DFT results

According to DFT (r2SCAN), Ta2MoO8 [Cmm2, no. 35] (shear strain of +4.5% between the [010] and [001] directions) (remark: doubtful: the cells may differ in a second way, such as a distortion that only some of them made, so their differences needn't come from the stated change) has a mean distance to the nearest neighbour of 1.868 Å.
At the DFT (PBEsol) level, TiMnFePt [Pmmm, no. 47] shows a density of states within about 0.2 eV of the Fermi level of 0.768 states/eV per atom, a mean Fermi velocity of 2.719 10⁵ m/s, a spin polarisation near the Fermi level of -20.45 %, a largest spin moment on one atom of 2.971 μB, a magnetocrystalline anisotropy (positive for an easy axis) of 0.275 meV/atom and a magnetocrystalline anisotropy per volume (positive for an easy axis) of 3.317 MJ/m³.